crystal	space group	theory	E_f [eV/atom]
SrCuFe2F8	Cmmm	r2SCAN	-2.69